Simulation summary

bare (100) face of Si0.5Ge0.5 reconstructed into a p(2×2) pattern of tilted dimers, recoil ejection of Si from the surface, kick along the outward normal to the Si atom, which has 2 Si-Ge and 1 Si-Si bonds to the surface and lies 0.90 Å below the highest atom, 1.22 nm² cell at 0 K by HSE06 on r2SCAN geometries (remark: not checked against measurements) -> frozen-atom removal energy (to take neutral Si far away with every atom frozen) 6.11 eV
SiC in P63mc, Sb on Si's site at the triple Shockley stacking fault (5,3) on (0001), 4H polytype, Zhdanov numbers counted towards the Si face, charge +1, relative to its hexagonal site in the bulk on the polar fault's lower-energy side by r2SCAN (VASP) (remark: not checked against measurements; uncertain by about 0.01 eV from the potential step across the fault) -> site energy (0.9 Å from the fault's middle towards the anion face, in cubic stacking) 0.187 eV, site energy (1.6 Å from the fault's middle towards the cation face, in hexagonal stacking) 0.194 eV, site energy (3.5 Å from the fault's middle towards the anion face, in cubic stacking) 0.117 eV, site energy (4.1 Å from the fault's middle towards the cation face, in cubic stacking) 0.211 eV, site energy (13.5 Å from the fault's middle towards the anion face, in cubic stacking) 0.025 eV
amorphous In-Ga-Zn oxide (In:Ga:Zn = 1:1:2), O atom (bonded to 2 In and 2 Zn; 2.90 Å from the defect) at an O vacancy (charge 0; the missing O was bonded to 1 In, 1 Ga and 2 Zn; nearest metals Ga at 1.7 Å, Zn at 1.7 Å, In at 1.8 Å, Zn at 2.3 Å and In at 3.4 Å) by DFT-r2SCAN (remark: not checked against measurements; a learned potential made the glass; with the core hole its sign may differ) -> initial-state O 1s binding-energy shift (relative to its element's mean in the defect-free film) -0.13 eV, initial-state O 1s binding-energy shift (relative to the same atom without the defect) 0.17 eV
SiH2(NHtBu)2 adsorbed on hydroxylated anatase TiO2(001), with 4.7 terminal OH per nm², coverage 0.39 per nm², intact by RPBE-D3//r2SCAN+rVV10 (remark: not checked against measurements; the real surface's reconstruction is left out; at best metastable, as a reacted form is lower in r2SCAN+rVV10) -> adsorption energy (negative if bound) -1.09 eV
vacancy-compensated Sc-doped Pca2₁ Hf0.5Zr0.5O2, Sc on 6.25% of cation sites and vacancies on 1.56% of O sites, (001) film at -3% biaxial strain, one quasi-random Hf15Zr15Sc2O63 cell, uniform polarization reversal through the tetragonal structure by DFT-r2SCAN (remark: not checked against measurements) -> switching barrier 49.4 meV per formula unit, energy of the reversed state relative to the start, with the dopants left in place 7.2 meV per formula unit, spontaneous polarization (half the charge switched along c) 57.7 μC/cm²
the reaction CH3OH* → CH2OH* + H* on Mo(110) precovered with 1.7 PhEt per nm², 1.75 nm² cell, PhEt: ethylbenzene by RPBE//rev-vdW-DF2 (remark: the search may have missed a lower arrangement of the layer; the clean surface's cell may differ in width) -> energy of the transition state less that on the clean surface, both relative to the gas 0.38 eV
4H-SiC (P63mc) with N on 2.08% of the C sites (1.0×10²¹ cm⁻³), periodic array of neutral dopants, site beside 4 Si (quasi-cubic), at the undoped r2SCAN lattice, site symmetry 3m, no spin-orbit coupling by TASK on r2SCAN geometries (remark: the same calculation in HSE06 missed its lab check; another form is close in energy, and other methods may prefer it) -> optical effective mass along c (undoped host with as many electrons in rigid bands) 0.554 m_e, optical effective mass perpendicular to c (undoped host with as many electrons in rigid bands) 0.371 m_e
the gas-phase dissociative ionization e⁻ + Nb(NMe2)4 → Nb(NMe2)3 + NMe2⁺ + 2 e⁻ by ωB97M-V//ωB97X-D3(BJ) (remark: not checked against measurements; a ground state's spin is unsure; the ion is taken intact, though it has a lower isomer) -> thermochemical threshold energy at 0 K 12.40 eV
AlH3Cl on Ir(111) by optB88-vdW//rev-vdW-DF2 (remark: the same calculation in rev-vdW-DF2 missed its lab check; a bond is so stretched that an adsorbate may be little more than its pieces) -> formation energy (against Al(s), HCl(g) and H2(g)) -4.84 eV
amorphous InGaZnO4 (a-InGaZnO4), In atom (bonded to 5 O; 3.54 Å from the defect) at an O vacancy holding one H (charge -1; as H on metal; the missing O was bonded to 1 In, 1 Ga and 1 Zn; nearest metals Ga at 1.4 Å, In at 1.7 Å, Zn at 2.2 Å, Zn at 3.3 Å and In at 3.5 Å) by LAK on r2SCAN geometries (remark: such values missed their lab check, which had only other elements; a learned potential made the glass; metals trap two of the electrons, and in HSE06 such forms are almost never as stable as charge +1) -> quadrupole coupling C_Q of ¹¹⁵In -185 MHz
the fcc Cu(111) / hcp Ru(0001) junction, listed from the bottom up, matched at 16:13 surface cells, strained by up to 1.9%, each crystal's close-packed rows turned from the last one's by 14° by PBEsol + Landauer transport (remark: the same calculation in r2SCAN missed its lab check; an idealized interface) -> specific resistance 1.10 fΩ m², mean electron reflection probability (incident from the lower Cu) 51.7 %, mean electron reflection probability (incident from the upper Ru) 67.4 %, Landauer conductance per area 0.5394 ×10¹⁵ S/m²
thermal ALD of MoSi2 on the Si-terminated (112) face of MoSi2 in its tetragonal structure (MoCl4 pulse then Si2H6 pulse), doses: 10 Pa for 2 s then 100 Pa for 10 s, with 5 s purges by a mean-field microkinetic model on rev-vdW-DF2 (worse than guessing on published processes) (remark: this model missed its lab check; some by-products' volatility is assumed; saturation is unsure, as dense layers rebuild the surface; rests on which adsorbates are assumed to crowd each other; the precursor may go on decomposing, so the real window may end far lower; the film may be impure; a dose's limit may be the assumed depth at some temperatures) -> lowest temperature of the ALD window (scanned from 50 to 400 °C) 300 °C, highest temperature of the ALD window (scanned from 50 to 400 °C) 400 °C